rev-vdW-DF2//r2SCAN+rVV10 run on clean (110) surface of tungsten, reaction [C4H7O]* + Mo(CO)6 → [C4H7O]Mo(CO)5* + CO at a full inhibitor layer of butanal (bound by butanal → C4H7O* + ½ H2; 4.0 per nm²), 1.48 nm² supercell (remark: not checked against measurements; from a constrained structure, not a true saddle) finished: saddle-point energy relative to the isolated reactants = 1.75 eV, activation energy from the adsorbed state = 2.02 eV
r2SCAN+rVV10 run on clean (0001) surface of ruthenium, reaction Hf(NEtMe)4 → C12H31HfN4* + H* (by C-H scission; Hf(NEtMe)4 = tetrakis(ethylmethylamido)hafnium) at a full inhibitor layer of trimethoxy(propyl)silane (bound by Si(nPr)(OMe)3 → SiC6H15O3* + ½ H2; 1.9 per nm²), 1.57 nm² supercell (remark: not checked against measurements; an unconfirmed saddle; the inhibitors move aside, over an unknown barrier) finished: saddle-point energy relative to the isolated reactants = 0.21 eV, activation energy from the adsorbed state = 1.12 eV, ΔETS = ETS(with inhibitor) − ETS(without inhibitor), best site on each surface = 3.67 eV
r2SCAN+rVV10 run on bare Cu(111), reaction Hf(NMe2)4 → C8H23HfN4* + H* (by C-H scission; Hf(NMe2)4 = tetrakis(dimethylamido)hafnium) at a full inhibitor layer of methanethiol (bound by MeSH → CH3S* + ½ H2; 6.1 per nm²), 1.48 nm² cell (remark: not checked against measurements; an unconfirmed saddle; the inhibitors move aside, over an unknown barrier) finished: saddle-point energy relative to the isolated reactants = 1.25 eV, activation energy from the adsorbed state = 1.92 eV
ωB97M-V//r2SCAN+rVV10 run on SiOCH, modeled as methylated amorphous SiO₂ with 2.8 Si-CH₃ and 1.4 OH per nm², reaction O-H* + Hf(NMe2)4 → O-Hf(NMe2)3* + HNMe2 (Hf(NMe2)4 = tetrakis(dimethylamido)hafnium) at a full inhibitor layer of acetic acid (bound by AcOH + OH* → C2H3O2* + H2O; 0.7 per nm²), 1.45 nm² supercell (remark: not checked against measurements; one patch of a glass that a learned potential made; the slab may have a lower form; the top may be a constrained point on the way into the layer) finished: saddle-point energy relative to the isolated reactants = -0.32 eV
HSE06-D3(BJ)//r2SCAN+rVV10 run on amorphous Al₂O₃ surface bearing 7.2 OH groups per nm², reaction O-H* + Mo(NMe2)4 → O-Mo(NMe2)3* + HNMe2 (Mo(NMe2)4 = tetrakis(dimethylamido)molybdenum) at a full inhibitor layer of bis(dimethylamino)dimethylsilane (bound by SiMe2(NMe2)2 + H* → SiC4H12N* + C2H7N; 1.8 per nm²), 1.11 nm² supercell (remark: not checked against measurements; from a constrained structure, not a true saddle; one patch of a glass that a learned potential made; the slab has a lower form) finished: saddle-point energy relative to the isolated reactants = 0.39 eV, activation energy from the adsorbed state = 1.07 eV, ΔETS = ETS(with inhibitor) − ETS(without inhibitor), best site on each surface = 1.42 eV
r2SCAN+rVV10 run on bare TiN(100), reaction Ru(EtCp)2 → C14H17Ru* + H* (by C-H scission, on the surface's metal atoms; Ru(EtCp)2 = bis(ethylcyclopentadienyl)ruthenium) at a full inhibitor layer of aniline (bound by aniline → C6H6N* + ½ H2; 4.5 per nm²), 1.78 nm² cell (remark: not checked against measurements; from a constrained structure, not a true saddle) finished: saddle-point energy relative to the isolated reactants = 2.44 eV, activation energy from the adsorbed state = 3.03 eV, ΔETS = ETS(with inhibitor) − ETS(without inhibitor), best site on each surface = 2.11 eV
rev-vdW-DF2 on r2SCAN+rVV10 geometries run on amorphous hydrogenated silicon nitride (SiN:H) with 20 atomic percent hydrogen (simulation cell Si₄₄N₆₂H₂₆), reaction Si-N + HF → Si-F + H-N of one molecule with one Si-N bond, on average for 3 bonds taken as representative (remark: barely checked against measurements; the glass is a bond-switching model; probably about 0.2 eV too low, to judge by coupled cluster on molecules; many such bonds gave no path; at some sites the attacked bond doesn't fully break; at some sites a higher saddle may lie on the way) finished: TS energy (relative to the isolated molecule and bare glass) = 0.81 eV, activation barrier ΔE‡ referenced to the molecule's most stable precursor state at the bond = 0.96 eV
rev-vdW-DF2//r2SCAN+rVV10 run on amorphous HfO₂ surface bearing 6.7 OH groups per nm², reaction O-H* + Ru(EtCp)2 → O-Ru(EtCp)* + EtCpH (Ru(EtCp)2 = bis(ethylcyclopentadienyl)ruthenium) at a full inhibitor layer of ethanol (bound by EtOH + OH* → C2H5O* + H2O; 5.9 per nm²), 1.19 nm² supercell (remark: not checked against measurements; from a constrained structure, not a true saddle; one patch of a glass that a learned potential made) finished: saddle-point energy relative to the isolated reactants = 6.23 eV, activation energy from the adsorbed state = 6.94 eV, ΔETS = ETS(with inhibitor) − ETS(without inhibitor), best site on each surface = 5.42 eV
optB88-vdW//r2SCAN+rVV10 run on amorphous Si₃N₄ film surface with NH₂ and NH site densities of 4.3 and 4.3 nm⁻², respectively, reaction Mo(CO)6 → MoC6O6(NH2)* (in which the surface's Si-N bond parts, with what it took from the surface in brackets) at a full inhibitor layer of pivalic acid (bound by tBuCOOH + NH2* → C5H9O2* + NH3; 3.4 per nm²), less one molecule per cell,, 1.16 nm² supercell (remark: not checked against measurements; its edge-sharing tetrahedra may be unusually reactive; one patch of a glass that a learned potential made; the slab has a lower form) finished: saddle-point energy relative to the isolated reactants = 1.62 eV, activation energy from the adsorbed state = 2.43 eV, ΔETS = ETS(with inhibitor) − ETS(without inhibitor), best site on each surface = 0.71 eV, reaction energy from the separated reactants to the adsorbed products = 0.47 eV
PBE0-D3(BJ) on r2SCAN+rVV10 geometries run on non-crystalline SiC hydrogenated to 42 at.% H (cell formula Si₄₀C₄₄H₆₀), reaction Si-Si + NH3 → Si-NH2 + H-Si of one molecule with one Si-Si bond, at one 2.39 Å bond picked for a low transition state, with the attacked Si bonded to 2 C and 2 Si, and the leaving Si to 1 H, 2 C and 1 Si at angles of 98°, 116° and 116° to the bond (remark: barely checked against measurements; the glass is a bond-switching model; probably about 0.2 eV too low, to judge by coupled cluster on molecules) finished: TS energy (relative to the isolated molecule and bare glass) = 1.47 eV, activation barrier ΔE‡ referenced to the molecule's most stable precursor state at the bond = 1.55 eV
r2SCAN+rVV10 run on amorphous TiO₂ surface bearing 4.1 OH groups per nm², reaction Ru(tmm)(CO)3 → Ru(tmm)(CO)2* + CO (Ru(tmm)(CO)3 = tricarbonyl(trimethylenemethane)ruthenium) at a full inhibitor layer of trimethoxy(propyl)silane (bound by Si(nPr)(OMe)3 + H* → SiC5H13O2* + CH4O; 2.0 per nm²), less one molecule per cell,, 1.46 nm² supercell (remark: not checked against measurements; an unconfirmed saddle; one patch of a glass that a learned potential made) finished: saddle-point energy relative to the isolated reactants = 1.25 eV, activation energy from the adsorbed state = 2.06 eV, ΔETS = ETS(with inhibitor) − ETS(without inhibitor), best site on each surface = 0.27 eV
optB88-vdW//r2SCAN+rVV10 run on Cu₂O(100) surface bearing 5.6 bridging OH groups per nm², representing the native oxide of copper, reaction O-H* + MoCl5 → O-MoCl4* + HCl at a full inhibitor layer of butanethiol (bound by BuSH + OH* → C4H9S* + H2O; 5.6 per nm²), less one molecule per cell,, 1.43 nm² supercell (remark: not checked against measurements) finished: saddle-point energy relative to the isolated reactants = -0.13 eV, activation energy from the adsorbed state = 1.05 eV, ΔETS = ETS(with inhibitor) − ETS(without inhibitor), best site on each surface = 1.59 eV, reaction energy from the separated reactants to the adsorbed products = -0.45 eV, reaction energy from the separated reactants to the separated products = -0.67 eV
rev-vdW-DF2//r2SCAN+rVV10 run on bare C54-TiSi2(001), reaction [C5H7O2]* + Hf(NMe2)4 → NMe2* + [C5H7O2]Hf(NMe2)3* (Hf(NMe2)4 = tetrakis(dimethylamido)hafnium) at a full inhibitor layer of acetylacetone (enol) (bound by Hacac → C5H7O2* + H*; 2.6 per nm²), 1.57 nm² cell (remark: not checked against measurements; from a constrained structure, not a true saddle; the slab has a lower form) finished: saddle-point energy relative to the isolated reactants = 1.54 eV, activation energy from the adsorbed state = 2.04 eV
rev-vdW-DF2//r2SCAN+rVV10 run on OH-terminated a-MoO₃ (4.1 OH/nm²) as a model for molybdenum native oxide, reaction O-H* + MoO2Cl2 → O-MoO2Cl* + HCl at a full inhibitor layer of aniline (bound by aniline + OH* → C6H6N* + H2O; 2.7 per nm²), 1.46 nm² supercell (remark: not checked against measurements; from a constrained structure, not a true saddle; one patch of a glass that a learned potential made) finished: saddle-point energy relative to the isolated reactants = 0.15 eV, activation energy from the adsorbed state = 0.82 eV, ΔETS = ETS(with inhibitor) − ETS(without inhibitor), best site on each surface = -0.02 eV
rev-vdW-DF2//r2SCAN+rVV10 run on clean (110) surface of molybdenum, reaction Mo(cht)(CO)3 → Mo(cht)(CO)3* (between the inhibitors; Mo(cht)(CO)3 = tricarbonyl(cycloheptatriene)molybdenum) at a full inhibitor layer of ethanol (bound by EtOH → C2H5O* + ½ H2; 5.9 per nm²), less one molecule per cell,, 1.54 nm² supercell (remark: not checked against measurements; the inhibitors move aside, over an unknown barrier; the reference layer relaxed to a lower form; the top may be a constrained point on the way into the layer) finished: saddle-point energy relative to the isolated reactants = 0.90 eV, activation energy from the adsorbed state = 1.40 eV
rev-vdW-DF2//r2SCAN+rVV10 run on Si₀.₅Ge₀.₅(100)-(2×1) slab with every dimer atom bonded to a single Cl, etch step (*Si)2GeCl2 + Cl(g) → (*Si)GeCl3 + *Si• (Cl• breaking the Ge-Si back bond, from the Ge side; once the site has reacted with 1 Cl2), one Ge at the site coordinated before the step to Cl at 2.14 and 2.24 Å and Si at 2.37 and 2.46 Å, 1.22 nm² simulation cell (remark: r2SCAN+rVV10 missed its lab check on barriers; includes the strain of a crowded layer; its electronic state is in doubt; one random arrangement of the alloy; semilocal DFT tends to lower or remove radicals' barriers; the etchant has already bound at the start; the path was followed in a higher electronic state; the saddle may be that of another motion; without the halogen atom's spin-orbit coupling) finished: ΔETS (relative to the separated reactants) = -1.45 eV
rev-vdW-DF2 on r2SCAN+rVV10 geometries run on hydrogenated amorphous SiCN with 39 atomic percent hydrogen (simulated as Si₃₆N₂₂C₂₈H₅₄), reaction Si-H + NH3 → Si-NH2 + H2 of one molecule with one Si-H bond, at one Si–H bond of length 1.5 Å chosen for a low saddle-point energy, with nearest neighbours 2 H, 1 N and 1 C for the attacked atom and 1 Si for the leaving atom (remark: barely checked against measurements; the glass is a bond-switching model; probably about 0.2 eV too low, to judge by coupled cluster on molecules; the highest of 2 saddles) finished: TS energy (relative to the isolated molecule and bare glass) = 0.77 eV, activation barrier ΔE‡ referenced to the molecule's most stable precursor state at the bond = 1.15 eV
PBE0-D3(BJ) on r2SCAN+rVV10 geometries run on amorphous phase of InGaZnO₄, reaction Ga-O + H2 → Ga-H + H-O of one molecule with one Ga-O bond, one site chosen for a low-lying TS, bond length 1.89 Å, attacked Ga neighbors: 5 O, leaving O neighbors: 2 Ga + 1 Zn, angles to the bond: 96°, 149° (remark: barely checked against measurements; a learned potential made the glass; other bonds change too; probably about 0.2 eV too low, to judge by coupled cluster on molecules; the search is unsure in glasses with a metal; reducing the cations instead may be far more favourable; the attacked bond doesn't fully break) finished: TS energy (relative to the isolated molecule and bare glass) = 0.93 eV
rev-vdW-DF2 on r2SCAN+rVV10 geometries run on hydrogenated amorphous SiCN with 21 atomic percent hydrogen (simulated as Si₄₆N₃₂C₂₆H₂₈), reaction Si-C + HF → Si-F + H-C of one molecule with one Si-C bond, for a single site chosen for its low-energy transition state, bond length 2.03 Å, the Si under attack bound to 2 N and 2 C and the departing C to 4 Si, Si–C–Si angles to the bond 112°, 121° and 131° (remark: barely checked against measurements; the glass is a bond-switching model; this glass's gap and easiest reactions may be those of defects; probably about 0.2 eV too low, to judge by coupled cluster on molecules) finished: TS energy (relative to the isolated molecule and bare glass) = 0.27 eV, activation barrier ΔE‡ referenced to the molecule's most stable precursor state at the bond = 0.27 eV
optB88-vdW//r2SCAN+rVV10 run on clean (111) surface of platinum, reaction [C6H15O3Si]* + MoO2Cl2 → Cl* + [C6H15O3Si]MoO2Cl* at a full inhibitor layer of trimethoxy(propyl)silane (bound by Si(nPr)(OMe)3 → SiC6H15O3* + ½ H2; 1.8 per nm²), 1.67 nm² supercell (remark: not checked against measurements; the top may be a constrained point on the way into the layer) finished: saddle-point energy relative to the isolated reactants = -0.31 eV
r2SCAN on r2SCAN+rVV10 geometries run on P2O5-SiO2 glass with an atomic ratio Si:P of 8:1 (model composition Si₃₂P₄O₇₄), reaction Si-O + NH3 → Si-NH2 + H-O of one molecule with one Si-O bond, for one representative 1.61 Å Si–O bond, attacked Si coordinated by 4 O, leaving O by 2 Si, Si–O–Si angle 156° (remark: barely checked against measurements; the glass is a bond-switching model; probably about 0.2 eV too low, to judge by coupled cluster on molecules; the attacked bond doesn't fully break; a higher saddle may lie on the way) finished: TS energy (relative to the isolated molecule and bare glass) = 2.34 eV, activation barrier ΔE‡ referenced to the molecule's most stable precursor state at the bond = 2.29 eV
HSE06-D3(BJ)//r2SCAN+rVV10 run on (2×1)-reconstructed Si(100) carrying one Cl on every dimer atom, etch step (*Ge)2(*SiCl)SiCl + Cl(g) → (*Ge)2SiCl2 + *SiCl• (Cl• breaking the Si-Si dimer bond; Ge in place of two of the site's Si neighbours), 1.18 nm² surface cell (remark: this method missed its lab check on barriers; its electronic state is in doubt; other bonds change too; semilocal DFT tends to lower or remove radicals' barriers; the etchant has already bound at the start; the path was followed in a higher electronic state; the saddle may be that of another motion; without the halogen atom's spin-orbit coupling) finished: ΔETS (relative to the separated reactants) = -0.77 eV